Calculated properties

the elementary step SiCl3* → SiCl2* + Cl* on the Si-terminated (011) surface of IrSi (axes b < a < c) was studied in RPBE//rev-vdW-DF2 (remark: not checked against measurements), where its reaction energy (each species adsorbed separately) equals -0.75 eV.

Within r2SCAN+rVV10, the reaction MoOCl4 → MoOCl3* + Cl* on (2×2)-O/Ru(0001) with 1/4 ML of O at hcp sites (1.01 nm² cell) (remark: not checked against measurements) is found to have a reaction energy (from the separated reactants to the adsorbed products, with the surface annealed) of -4.34 eV.

Within RPBE//rev-vdW-DF2, the reaction H2* → 2 H* on Si-terminated tetragonal MoSi2(112) precovered with 9.7 H per nm² (1.24 nm² cell) (remark: not checked against measurements; the surface itself rearranges) is found to have a reaction energy (each species adsorbed separately) of 0.28 eV.

Within RPBE//rev-vdW-DF2, CH3C(N)NC(CH2)CH2(ads) → CH2C(CH2)NC(CH2)N(ads) + H(ads) on Ni-terminated δ-Ni2Si(100) (axes b < a < c) (remark: not checked against measurements) is found to have a reaction energy (each species adsorbed separately) of 1.12 eV.

the reaction CH3* + O* → CH2* + OH* on Pt(111) was studied in rev-vdW-DF2 (remark: not checked against measurements), where its reaction energy (each species adsorbed separately) equals 0.12 eV.

The reaction MoCl5 → MoCl4* + Cl* at a full inhibitor layer of benzaldehyde (bound by benzaldehyde → C7H5O* + ½ H2; 2.0 per nm²) on clean Mo(110) (1.54 nm² cell) was studied in r2SCAN+rVV10 (remark: not checked against measurements; other bonds change too; the inhibitors move aside, over an unknown barrier), where its reaction energy (from the separated reactants to the adsorbed products) equals -5.48 eV.

the reaction Al(N(CH3)2)2* → Al(N(CH3)2)* + N(CH3)2* on Al/Co-terminated CoAl(110) was studied in RPBE//rev-vdW-DF2 (remark: this method puts whole depositions too far uphill), where its reaction energy (each species adsorbed separately) equals -0.06 eV.

Within r2SCAN+rVV10//rev-vdW-DF2, the reaction chain-C6* → 2 CCC* on Co/Si-terminated CoSi(100) (chain-C6: a chain of bare carbon atoms) (remark: not checked against measurements; the slab's lower magnetic state isn't used) is found to have a reaction energy (each species adsorbed separately) of -0.09 eV.

Within HSE06-D3(BJ)//r2SCAN+rVV10, the reaction O-H* + CoCp2 → O-Co(C5H5)* + CpH (CoCp2 = bis(cyclopentadienyl)cobalt) at a full inhibitor layer of acetic acid (bound by AcOH + OH* → C2H3O2* + H2O; 3.4 per nm²) on a-SiO2 (4.1 OH/nm²) (1.45 nm² cell) (remark: not checked against measurements; one patch of a glass that a learned potential made; the slab has a lower form) is found to have a reaction energy (from the separated reactants to the adsorbed products) of 0.79 eV and a reaction energy (from the separated reactants to the separated products) of 0.83 eV.

Within rev-vdW-DF2//r2SCAN+rVV10, the reaction O-H* + SiPh(OMe)3 → O-SiPh(OMe)2* + MeOH (SiPh(OMe)3 = trimethoxy(phenyl)silane) on a-Al2O3 (7.2 OH/nm²) (2.22 nm² cell) (remark: not checked against measurements; one patch of a glass that a learned potential made; the slab has a lower form) is found to have a reaction energy (from the separated reactants to the adsorbed products) of -1.44 eV, a reaction energy (from the separated reactants to the separated products) of -0.66 eV and a desorption energy of the gaseous product of 0.79 eV.

Within optB88-vdW//rev-vdW-DF2, the reaction Ti(CH3)(NH3)Cl3* → Ti(CH3)(NH2)Cl3* + H* on N/Ti-terminated TiN(100) (remark: this method puts whole depositions too far uphill) is found to have a reaction energy (each species adsorbed separately) of 0.44 eV.

SiBr2I2* decomposition to SiBrI2* + Br* on the Si termination of C49-TiSi2(021) in the a < c < b cell setting was studied in r2SCAN+rVV10//rev-vdW-DF2 (remark: not checked against measurements; the surface itself rearranges; an adsorbate has partly split), where its reaction energy (each species adsorbed separately) equals -1.75 eV.